Simulation summary

compound; case; theory; remark; quadrupole coupling C_Q of ¹⁷O [MHz]; field-gradient asymmetry η
InGaZnO4 (amorphous, quench rate = 270 K/ps); "O atom (neighbours Ga at 1.88 Å (which has 5 O), In at 2.15 Å (5 O), Ga at 2.15 Å (5 O); 2.63 Å from the defect) at an O vacancy holding one H (charge +1; as H on metal; the missing O was bonded to 1 In, 1 Ga and 2 Zn; nearest metals Ga at 1.9 Å, In at 2.2 Å, Zn at 2.3 Å, Zn at 2.5 Å and Zn at 3.6 Å)"; LAK on r²SCAN geometries; "such values missed their lab check; a learned potential made the glass; includes a lasting rearrangement of the glass"; 4.78; 0.45